- Sr3Ni4Sn4 (I-43m): DFT (r2SCAN) volume 22.4 Å³ per atom